First-principles data

Task: estimate the PBEsol result for the (0001) surface of TaGeSi in P3212 (8.9 Å film).
Answer: γ_surf 2.29 J m⁻²

Q: What does PET-OMAD-S (machine-learned potential) give for a (10-10)-oriented surface of hexagonal LiYSi in P-62m (12.0 Å film)?
A: The γ_surf is 1.38 J m⁻².

Q: What does PET-OMat-S (machine-learned potential) give for a (100)-oriented surface of umangite (Cu3Se2) (9.4 Å film)?
A: The γ_surf is 1.00 J m⁻².

Task: estimate the r2SCAN result for the (100) surface of HfZrN in Pmn21 (4.9 Å film) (remark: doubtful: it includes the strain energy of another functional's geometry).
Answer: γ_surf 2.38 J m⁻²

Q: What does PBE give for a (11-20)-oriented surface of trigonal SnGe2SeTe2 in P3m1 (4.2 Å film) (remark: doubtful: it includes the strain energy of another functional's geometry)?
A: The γ_surf is 0.15 J m⁻².

Task: estimate the PBE result for a (001)-oriented surface of C49 titanium disilicide (8.9 Å film).
Answer: γ_surf 1.60 J m⁻²

Task: estimate the rev-vdW-DF2 result for a (001)-oriented surface of monoclinic KSbSe2 in P2/c (6.3 Å film) (remark: doubtful: it includes the strain energy of another functional's geometry).
Answer: γ_surf 0.21 J m⁻²

Q: What does r2SCAN give for a (11-20)-oriented surface of hexagonal close-packed lutetium (6.9 Å film)?
A: The γ_surf is 1.21 J m⁻².

Task: estimate the PBEsol result for the (100) surface of Co2GeSi in P21 (4.5 Å film).
Answer: γ_surf 1.73 J m⁻²

Q: What does RPBE give for a (001)-oriented surface of rock-salt yttrium bismuthide (19.0 Å film) (remark: doubtful: it includes the strain energy of another functional's geometry)?
A: The γ_surf is 0.37 J m⁻².

Q: What does r2SCAN give for a (001)-oriented surface of monoclinic Bi2In2Ni3 in C2/m (15.4 Å film)?
A: The γ_surf is 0.76 J m⁻².

Task: estimate the PBE result for the (100) surface of InGaSeTe in C2 (8.4 Å film).
Answer: γ_surf 0.05 J m⁻²

Task: estimate the PBE result for the (110) surface of half-Heusler LiInSn in F-43m (9.4 Å film) (remark: doubtful: it includes the strain energy of another functional's geometry).
Answer: γ_surf 0.50 J m⁻²

Q: What does r2SCAN give for a (110)-oriented surface of rock-salt zirconium nitride (19.3 Å film)?
A: The γ_surf is 2.80 J m⁻².

Q: What does MEAM (force field) give for a (10-10)-oriented surface of rhombohedral FeCo in R-3m (5.7 Å film)?
A: The γ_surf is 2.27 J m⁻².

Q: What does LDA give for a (0001)-oriented surface of beta-silicon nitride (5.9 Å film) (remark: doubtful: it includes the strain energy of another functional's geometry)?
A: The γ_surf is 3.00 J m⁻².
When Si3N4 (phase not stated) is measured, the mean surface energy is 1.8 J/m² (clean powder surface).

Task: estimate the r2SCAN result for a (110)-oriented surface of CsCl-type cesium hydride (21.8 Å film) (remark: doubtful: it includes the strain energy of another functional's geometry).
Answer: γ_surf 0.20 J m⁻²

Task: estimate the PBEsol result for a (010)-oriented surface of monoclinic Ti2SiGe in C2/m (7.3 Å film).
Answer: γ_surf 1.81 J m⁻²

Q: What does PBEsol give for a (110)-oriented surface of sphalerite (zinc sulphide) (7.6 Å film)?
A: The γ_surf is 0.52 J m⁻².

Q: What does PBE give for a (001)-oriented surface of rock-salt scandium nitride (6.8 Å film)?
A: The γ_surf is 1.19 J m⁻².

Task: estimate the LDA result for a (001)-oriented surface of monoclinic Al5Ag in P2/m (6.9 Å film).
Answer: γ_surf 0.96 J m⁻²

Q: What does PBEsol give for a (010)-oriented surface of orthorhombic PZT 50/50 in Amm2 (8.0 Å film)?
A: The γ_surf is 0.77 J m⁻².

Q: What does MACE-MPA-0+D3(BJ) (machine-learned potential) give for a (100)-oriented surface of orthorhombic GeZrO4 in Cmmm (6.5 Å film)?
A: The γ_surf is 0.85 J m⁻².

Task: estimate the PBEsol result for a (100)-oriented surface of tetragonal Bi3AlGa2 in I-4m2 (9.0 Å film).
Answer: γ_surf 0.43 J m⁻²

Task: estimate the PET-OMat-S (machine-learned potential) result for a (100)-oriented surface of orthorhombic NiPtSi2 in Pmn21 (3.5 Å film).
Answer: γ_surf 1.27 J m⁻²

Task: estimate the WC result for a (11-20)-oriented surface of hexagonal Ga3InC3 in P-6m2 (8.6 Å film) (remark: doubtful: it includes the strain energy of another functional's geometry).
Answer: γ_surf 1.49 J m⁻²

Q: What does PET-MAD-S 1.6 (machine-learned potential) give for a (110)-oriented surface of monoclinic calcium metavanadate in C2/m (3.5 Å film)?
A: The γ_surf is 0.45 J m⁻².

Q: What does EAM (force field) give for a (11-20)-oriented surface of trigonal Al3CuPt in P3m1 (4.2 Å film)?
A: The γ_surf is 1.14 J m⁻².

Task: estimate the PBEsol result for the (010) surface of WMo in Cmmm (6.7 Å film) (remark: doubtful: it includes the strain energy of another functional's geometry).
Answer: γ_surf 3.41 J m⁻²

Task: estimate the vdW-DF-C09 result for a (110)-oriented surface of cubic SnInNi2 in Fm-3m (6.7 Å film).
Answer: γ_surf 1.12 J m⁻²

Task: estimate the r2SCAN+D3(BJ) result for a (001)-oriented surface of rock-salt cesium chloride (13.8 Å film) (remark: doubtful: it includes the strain energy of another functional's geometry).
Answer: γ_surf 0.15 J m⁻²

Task: estimate the AM05 result for a (110)-oriented surface of zinc-blende ZnSe in F-43m (10.1 Å film) (remark: doubtful: it includes the strain energy of another functional's geometry).
Answer: γ_surf 0.40 J m⁻²
Experimentally, it has a surface energy of 0.6 J/m² ((110) face, fracture energy, fracture experiments).